DFT results

Formula	Symmetry	Method	Vibrational free energy (50 K) [meV/atom]	Vibrational free energy (100 K) [meV/atom]	Vibrational free energy (200 K) [meV/atom]	Vibrational free energy (298 K) [meV/atom]	Vibrational free energy (600 K) [meV/atom]	Vibrational free energy (1000 K) [meV/atom]
rhombohedral La2MgNiO6	R-3	r2SCAN+U	64	63	53	37	-51	-223
tetragonal AgMn2InTe4	I-42m	r2SCAN+rVV10	20	12	-18	-59	-229	-515
tetragonal Ca6MoO8	I4/mmm	r2SCAN+U	58	57	50	34	-53	-225
LaIr2B2C	I4/mmm	DFT-r2SCAN	63	60	47	26	-75	-264
BaSrAgSb	F-43m	r2SCAN+rVV10	12	2	-34	-81	-273	-587
orthorhombic Ba3Al2Ge2	Immm	DFT-r2SCAN	23	17	-9	-47	-205	-475
monoclinic KMnPO3F3	P2_1/c	r2SCAN+U	73	71	60	41	-50	-226
rhombohedral indium monosulfide (InS)	R-3m	r2SCAN+rVV10	33	28	8	-23	-160	-401